{"formula": "Cs4HfTiCl12", "sg": "R-3m", "xc": "GGA-PBEsol", "remark": "doubtful", "conduction-band effective mass [m_0]": 4.21}
{"formula": "zirconium disulfide (ZrS2)", "sg": "P2_1/c", "case": "[001] axis strained uniaxially by +1.5%", "xc": "GGA-PBEsol", "conduction-band effective mass [m_0]": 0.54}
{"formula": "In2ClI", "sg": "Amm2", "case": "[010] axis strained uniaxially by -0.75%", "xc": "rev-vdW-DF2", "conduction-band effective mass [m_0]": 0.26}
{"formula": "Mo4SSe7", "sg": "P3m1", "case": "under biaxial strain of -0.8% in the (0001) plane", "xc": "PBE+D3(BJ)", "conduction-band effective mass [m_0]": 0.55}
{"formula": "GeSiO4", "sg": "P2", "xc": "GGA-PBEsol", "conduction-band effective mass [m_0]": 0.51}
{"formula": "InYAl2N4", "sg": "P3m1", "xc": "GGA-PBE", "conduction-band effective mass [m_0]": 0.21}
{"formula": "CdZnSnO4", "sg": "Imma", "xc": "GGA-PBEsol", "conduction-band effective mass [m_0]": 0.18}
{"formula": "H2CdTiO4", "sg": "Pm", "xc": "DFT-LDA", "conduction-band effective mass [m_0]": 1.49}
{"formula": "BaSrHfZrO6", "sg": "P2/m", "case": "P = 2 GPa", "xc": "RPBE", "remark": "doubtful: the result may have an error that comes from the set-up or the analysis", "conduction-band effective mass [m_0]": 0.51}
{"formula": "6H-silicon carbide", "experiment": "electron mass 0.69 m_e (6H)", "xc": "GLLB-SC", "remark": "doubtful: the k-points may have missed a band edge, or a crossing of bands", "conduction-band effective mass [m_0]": 0.60}
{"formula": "Zn2STe", "sg": "P3m1", "xc": "GGA-PBEsol", "conduction-band effective mass [m_0]": 0.11}
{"formula": "CsKMgSe2", "sg": "P-4m2", "xc": "GGA-PBEsol", "conduction-band effective mass [m_0]": 0.29}
{"formula": "rock-salt thallium bromide", "sg": "Fm-3m", "experiment": "TlBr (cubic, Pm-3m): electron mass 0.5 m_e (polaron)", "xc": "AM05", "conduction-band effective mass [m_0]": 0.30}
{"formula": "ScYO3", "sg": "R3c", "xc": "mBJ", "remark": "doubtful", "conduction-band effective mass [m_0]": 2.21}
{"formula": "MgCd2ZnS4", "sg": "Pm", "case": "under biaxial strain of +1.2% in the (001) plane", "xc": "DFT-LDA", "conduction-band effective mass [m_0]": 0.16}
{"formula": "In3GaO6", "sg": "R3", "case": "under biaxial strain of -0.8% in the (0001) plane", "xc": "GGA-PBE", "conduction-band effective mass [m_0]": 0.16}